Simulation summary

monoclinic Ag2 Ge1 Mg1 O4 (101) surface (Pc) / r²SCAN (remark: may be polar) / surface formation energy 0.96 J/m²
tetragonal C1 Cr2 Si2 Y1 (P4/mmm) / r²SCAN / shear modulus 105.7 GPa / Young modulus 258 GPa
cubic ordered V3Sn0.5Si0.5 (Pm-3) / GGA-PBEsol / shear modulus 56 GPa / Young modulus 153 GPa
half-Heusler LiMgP (331) surface / r²SCAN / surface formation energy 0.82 J/m²